- TiPdNiAl(110) slab (space group No. 216), thickness t = 10.6 Å: DFT-HSE06 calculated band gap Eg 0.00 eV
- HfNb2Si2(100) slab (space group No. 127), thickness t = 13.6 Å: DFT (LDA) calculated band gap Eg 0.00 eV
- Mg6In2Ga (space group No. 189): DFT-HSE06 calculated band gap Eg 0.00 eV
- LuFe4Ge2, slab cut parallel to the (100) plane, approximately 10 Å thick: DFT-HSE06 calculated band gap Eg 0.00 eV
- Pb2SnS2Te (space group No. 164): DFT-HSE06 calculated band gap Eg 0.58 eV
- Zr8Cu (space group I4/mmm), (001) surface, 4.2 Å film: vdW-DF3-opt2 calculated band gap Eg 0.00 eV
- VMo3 (space group Immm), (010) surface, 10.9 Å film: DFT-r2SCAN calculated band gap Eg 0.00 eV
- Y6Al2O (space group Fm-3m): HISS calculated band gap Eg 0.00 eV
- Ti2NbGe6, (001) film, about 14 Å thick ({0001} on the underlying hexagonal axes): DFT-HSE06 calculated band gap Eg 0.00 eV
- Ta2WB2 (space group No. 127): WC calculated band gap Eg 0.00 eV
- ZrIr2In (space group I4/mmm): DFT-r2SCAN calculated band gap Eg 0.00 eV
- Sn4GeSe10 (space group C2/m), sheet, 2 layers: rVV10 calculated band gap Eg 0.26 eV